Simulation summary

Crystal  Symmetry  System  Functional  Remark  Result
ScRh3Si7  R-3c  dilute Ir solute  r²SCAN  it replaces Rh; with a chemical potential of -1.72 eV for the replaced atom  solution energy referenced to the solute's elemental chemical potential -1.92 eV
AgGaS2  Pna21  (100) surface, ending in S over Ag, from the bulk band edges  HSE  -  E_vac − E_VBM 6.78 eV
Mg₄P₆N₁₂S  I4̄3m, #217  substitutional F on the S site  r²SCAN with HSE06 band edges  -  donor level (+/0) above Ev 3.66 eV; donor level (+/0) below Ec 2.69 eV; acceptor level (0/-) above Ev 4.29 eV; acceptor level (0/-) below Ec 2.07 eV; double acceptor level (-/2-) above Ev 6.17 eV; double acceptor level (-/2-) below Ec 0.19 eV
Cr0.75Zr0.25N  Fm-3m  random alloy  r²SCAN  -  volume per atom 9.9 Å³/atom
1T-SnSeS  -  substitutional F on the Se site, in the growth that favours it most  r²SCAN+rVV10 with HSE06 band edges  further charges may be stable  E_f(q = +1, EF = E_VBM) -0.78 eV
InCdAsS  R3m, #160  substitutional F on the S site  r²SCAN+rVV10 with HSE06 band edges  further charges may be stable  transition level (+/-) above Ev 0.88 eV; transition level (+/-) below Ec 0.04 eV
Ti₂O₉P₂  P1̄, #2  substitutional vanadium on the Ti site, site 2i at 0.14 0.38 0.31  HSE  -  donor level (+/0) above Ev 2.33 eV; donor level (+/0) below Ec 2.47 eV; acceptor level (0/-) above Ev 3.43 eV; acceptor level (0/-) below Ec 1.37 eV
ordered Cd₀.₇₅Zn₀.₂₅Te  I4̄2m, #121  -  r²SCAN+rVV10  -  formation enthalpy -0.52 eV/atom